DFT results

At the DD-r2SCAN level, the $\mathrm{H_{i}}$–$\mathrm{V_{O}}$ complex in monoclinic hafnium oxide in P2$_1$/c, monoclinic (3-fold Hf-coordinated O site, mean distance 2.08 Å, total magnetic moment 0 μB for q = +1 and 1 μB for q = 0) (remark: one charge is never the lowest (negative U); from an extrapolated curve; such barriers missed their lab check, and real ones can be far lower) shows a classical barrier for electron capture at charge state +1 (configuration-coordinate diagram) of 0.00 eV and a Marcus-theory energy barrier to electron capture, initial charge +1 of 0.01 eV.